At the r2SCAN level, calcium lanthanum iron carbide (CaLaFe₂C₂) (Imma) shows a La–neighbour distance averaged over the 13 closest atoms of 3.111 Å.